First-principles data

crystal	symmetry	theory	remark	result
ordered Cs0.5K0.5InCl3	No. 146	r²SCAN	-	orientationally averaged effective hole mass (harmonic average) 1.159 m₀; highest zone-center phonon frequency of the computed cell 261.1 cm^-1
Nb2Ba2O7	No. 12	r²SCAN	-	orientationally averaged effective hole mass (harmonic average) 2.732 m₀
ordered Mg0.2Zn0.8S0.8Se0.2	No. 160	r²SCAN	-	orientationally averaged effective hole mass (harmonic average) 0.458 m₀
ordered Hg0.125Zn0.875Se	No. 156	r²SCAN	-	orientationally averaged effective hole mass (harmonic average) 0.390 m₀
La2CF2	P-3m1	PBEsol	-	orientationally averaged effective hole mass (harmonic average) 3.221 m₀; Hill shear modulus 49.13 GPa; Hill Young's modulus EH 126.8 GPa; elastic constant C11 173.6 GPa; elastic constant C12 77.61 GPa
Na2LiIrBr6	P-3m1	r²SCAN	-	orientationally averaged effective hole mass (harmonic average) 2.126 m₀
Li2BaSiO4	I-42m	r²SCAN	-	orientationally averaged effective hole mass (harmonic average) 1.258 m₀
ordered LiCdBr0.5Cl2.5	No. 1	r2SCAN+rVV10	doubtful	orientationally averaged effective hole mass (harmonic average) 2.061 m₀
ZnCN2	No. 166	TASK	doubtful	orientationally averaged effective hole mass (harmonic average) 0.872 m₀
GaAlSrS4	No. 23	r²SCAN	doubtful	orientationally averaged effective hole mass (harmonic average) 0.895 m₀
TlNaI2	No. 160	r²SCAN	-	orientationally averaged effective hole mass (harmonic average) 0.777 m₀
InAcSrO4	No. 107	r2SCAN+D4	-	orientationally averaged effective hole mass (harmonic average) 0.720 m₀
Cd2YAsO6	No. 146	PBEsol	-	orientationally averaged effective hole mass (harmonic average) 2.678 m₀; Hill shear modulus 71.43 GPa; Hill Young's modulus EH 186.2 GPa; elastic constant C11 298.8 GPa; elastic constant C12 135.6 GPa
Bi3K3TeS2Se3	No. 8	PBEsol	doubtful: two programs disagree under PBEsol	orientationally averaged effective hole mass (harmonic average) 0.828 m₀
Mg2SrBa2P4	No. 12	GAM	-	orientationally averaged effective hole mass (harmonic average) 0.421 m₀
PbSn2ZnSe2S2	Cm	HLE16	-	orientationally averaged effective hole mass (harmonic average) 0.600 m₀